Simulation summary

| compound | case | theory | remark | log10 of the desorption rate constant in s⁻¹ (200 °C) | log10 of the desorption rate constant in s⁻¹ (300 °C) | log10 of the desorption rate constant in s⁻¹ (400 °C) |
|---|---|---|---|---|---|---|
| Mo(321) with adsorbed CH₃Br | - | detailed balance with unit sticking on r2SCAN+rVV10//rev-vdW-DF2 | the same calculation in rev-vdW-DF2 missed its lab check on binding energies | 3.0 | 5.0 | 6.4 |
| Ni(111) with adsorbed Ni(CH₂CHCH₂)₂ | - | detailed balance with unit sticking on rev-vdW-DF2 | this method missed its lab check on binding energies | -4.6 | -0.7 | 2.0 |
| Ru(101̄1) with adsorbed CH₃NC(CH₃)NCH₂ | - | detailed balance with unit sticking on r2SCAN+rVV10//rev-vdW-DF2 | the same calculation in rev-vdW-DF2 missed its lab check on binding energies | -25.3 | -17.6 | -12.2 |
| CH2CHCCH adsorbed on Ni/Si-terminated NiSi(010) (axes b < a < c) | - | detailed balance with unit sticking on rev-vdW-DF2 | this method missed its lab check on binding energies | -16.7 | -10.3 | -5.9 |
| MoO₂ on Si-terminated Mo₃Si(110) | - | detailed balance with unit sticking on rev-vdW-DF2 | this method missed its lab check on binding energies | -42.6 | -32.0 | -24.5 |
| Rh(MeCp)(chd) adsorbed on Rh(111) | chd: 1,3-cyclohexadiene | detailed balance with unit sticking on r2SCAN+rVV10//rev-vdW-DF2 | the same calculation in rev-vdW-DF2 missed its lab check on binding energies; the slab's lower magnetic state isn't used | -1.1 | 2.1 | 4.3 |
| SiH2Br2 adsorbed on Si-terminated C49-TiSi2(021) (axes a < c < b) | - | detailed balance with unit sticking on rev-vdW-DF2 | this method missed its lab check on binding energies; some starts fell apart, so it may be short-lived | 12.6 | 13.2 | 13.5 |
| CO* on Si-terminated t-MoSi₂(112) | - | detailed balance with unit sticking on RPBE//rev-vdW-DF2 | the same calculation in rev-vdW-DF2 missed its lab check on binding energies | 13.3 | 13.7 | 14.0 |
| CH₃Cl adsorbate on the Si termination of HfSi(210) (axis convention b < c < a) | - | detailed balance with unit sticking on r2SCAN+rVV10//rev-vdW-DF2 | the same calculation in rev-vdW-DF2 missed its lab check on binding energies | 6.7 | 8.1 | 9.1 |
| AlH(CH₃)F on Al-terminated γ-TiAl(110) | - | detailed balance with unit sticking on rev-vdW-DF2 | this method missed its lab check on binding energies | -1.8 | 1.5 | 3.8 |
| CH₃C(CH₃)NH on N/Ti-terminated TiN(100) | - | detailed balance with unit sticking on r2SCAN+rVV10//rev-vdW-DF2 | the same calculation in rev-vdW-DF2 missed its lab check on binding energies | 5.4 | 7.3 | 8.7 |
| chd adsorbed on Al-terminated Al3Ti(110) | chd: 1,3-cyclohexadiene | detailed balance with unit sticking on rev-vdW-DF2 | this method missed its lab check on binding energies | 8.9 | 10.2 | 11.1 |